A Y atom (in C10H10Y; bonded to 10 C, and to 2 O of the surface) of the adsorbed product of the step O-H* + YCp3 → O-Y(C5H5)2* + CpH on α-cristobalite SiO2(101) with 4.9 single silanols per nm² (coverage 0.61 per nm²) was studied in r²SCAN+rVV10 (remark: the product may have lower forms), where its smallest bond length d(Y–C) equals 2.63 Å, its d_max(Y–C) equals 2.69 Å, its shortest Y(adsorbate)–O(surface) bond length equals 2.20 Å, its longest Y–O bond length to the surface equals 2.44 Å and its z coordinate relative to the highest non-hydrogen atom of the slab without adsorbate equals 1.4 Å.